{"formula": "orthorhombic MoGeSi(100) surface", "sg": "Pmn2₁", "case": "10.1 Å film", "xc": "MACE-MPA-0 (machine-learned potential)", "γ_surf [J m-2]": 2.1}
{"formula": "trigonal AlInN₂(112̄0) surface", "sg": "P3m1", "case": "9.9 Å film", "xc": "DFT (PBEsol)", "γ_surf [J m-2]": 1.5}
{"formula": "LT-PtTiGe(110) surface", "case": "8.4 Å film", "xc": "r2SCAN meta-GGA", "γ_surf [J m-2]": 2.1}
{"formula": "scheelite-type VLuO₄(001) surface", "case": "11.0 Å film", "xc": "DFT (PBE)", "remark": "doubtful: it includes the strain energy of another functional's geometry", "γ_surf [J m-2]": 0.6}
{"formula": "zinc-blende AlP(110) surface", "sg": "F4̄3m", "case": "7.8 Å film", "xc": "DFT-LDA", "remark": "doubtful: it includes the strain energy of another functional's geometry", "γ_surf [J m-2]": 1.1}
{"formula": "orthorhombic TiSiO₄(100) surface", "sg": "Cmmm", "case": "12.5 Å film", "xc": "SevenNet-l3i5 (machine-learned potential)", "γ_surf [J m-2]": 0.6}
{"formula": "karrooite (Ti₂MgO₅)", "case": "(001) surface plane, 10.1 Å film", "xc": "TPSS", "remark": "doubtful: it includes the strain energy of another functional's geometry", "γ_surf [J m-2]": 1.2}
{"formula": "orthorhombic Ni₂GeSi(110) surface", "sg": "Pmm2", "case": "9.1 Å film", "xc": "DFT (PBE)", "γ_surf [J m-2]": 0.7}
{"formula": "HfNbO4", "sg": "Pmmn", "case": "(100) surface, 3.6 Å film", "xc": "DFT (PBE)", "γ_surf [J m-2]": 0.7}
{"formula": "cubic SrH₂(311) surface", "sg": "Fm3̄m", "case": "10.6 Å film", "xc": "PET-OMAD-S (machine-learned potential)", "γ_surf [J m-2]": 0.8}
{"formula": "monoclinic InSc₄N₅(100) surface", "sg": "C2/m", "case": "13.8 Å film", "xc": "r2SCAN meta-GGA", "γ_surf [J m-2]": 3.4}
{"formula": "orthorhombic NiPdGeSi(100) surface", "sg": "Pmn2₁", "case": "3.4 Å film", "xc": "PET-OMat-S (machine-learned potential)", "γ_surf [J m-2]": 1.1}